monoclinic ZrSnSe₂S₂ (Cm) (superlattice period 1 + 1) was studied in r2SCAN+rVV10 (remark: doubtful: it includes the strain energy of another functional's geometry), where its formation enthalpy equals -1.1 eV/atom.
hexagonal Co₃N was studied in DFT-PBE, where its computed energy band gap equals 0.0 eV.
Within DFT-PBEsol, orthorhombic CoNiSi₂ (Pmm2) is found to have a magnetic moment per atom of 0.1 μB/atom.
Within DFT (LDA), a 2D sheet of TaS₂ (180°-twisted bilayer, S-on-S stacking) is found to have a vacuum work function of 6.2 eV.